First-principles data

## Cs2LaBiTe4 (cesium lanthanum bismuth telluride) in P2/m, no. 10
r²SCAN results
remark: doubtful
mean electron effective mass: 0.29 electron masses

## Nb2TaV3 intermetallic in R-3m, no. 166
PBEsol results
longitudinal speed of sound in a polycrystal: 5.269 km/s
transverse speed of sound in a polycrystal: 2.178 km/s
elastic Debye temperature: 293.3 K

## Ge2S2SnTe in P3m1, no. 156
PET-OMAD-S (machine-learned potential) results
formation energy: -0.25 eV per atom

## Mg2CdSc6Hg3 intermetallic in Cmmm, no. 65, on the lattice of Mg2CdSc6Zn3
r²SCAN results
mean distance to the nearest neighbour: 2.973 Å
mean distance from the Hg site to its 8 nearest neighbours: 2.974 Å

## Lu4Au3Li intermetallic in P4/mmm, no. 123
PBEsol results
bulk modulus: 73 GPa

## Zn3InGaS6 (zinc indium gallium sulfide) in R3m, no. 160
MACE-MPA-0 (machine-learned potential) results
lowest optical phonon at the zone centre (negative if imaginary): 33.23 cm⁻¹

## MnHfO3 (manganese hafnium oxide) in R-3, no. 148
HSE06 results
calculated band gap: 4.81 eV

## C2HfSi in Pmc21, no. 26, -2.4% biaxial strain in the (001) plane
B3LYP results
calculated smallest direct gap: 1.374 eV